GdBr₃·6H₂O (No. 13) was studied in r2SCAN+rVV10, where its average Bader charge of Gd equals 2.26 e, its average Bader charge of O equals -1.24 e, its average Bader charge of H equals 0.61 e and its average Bader charge of Br equals -0.71 e.